Simulation summary

cubic LiEu₂CN₂Br₃ (Fd3̄m) by DFT (r2SCAN) -> mean phonon frequency ⟨ω⟩ for Li atoms 201 1/cm, mean phonon frequency ⟨ω⟩ for Eu atoms 85 1/cm, mean phonon frequency ⟨ω⟩ for C atoms 852 1/cm, mean phonon frequency ⟨ω⟩ for N atoms 570 1/cm, mean phonon frequency ⟨ω⟩ for Br atoms 86 1/cm